gaseous Ru(OMe)3, name: trimethoxoruthenium / binary-encounter-Bethe (BEB) theory on Hartree-Fock orbitals with an ωB97M-V threshold (remark: not checked against measurements; its ionization threshold is unsure; Hartree-Fock's electronic state may differ from DFT's) / total electron-impact ionization cross section Q_ion(10 eV) 0.135 Å² / total electron-impact ionization cross section Q_ion(12 eV) 0.378 Å² / total electron-impact ionization cross section Q_ion(15 eV) 1.68 Å² / total electron-impact ionization cross section Q_ion(20 eV) 4.83 Å² / total electron-impact ionization cross section Q_ion(30 eV) 10.3 Å² / total electron-impact ionization cross section Q_ion(50 eV) 15.4 Å²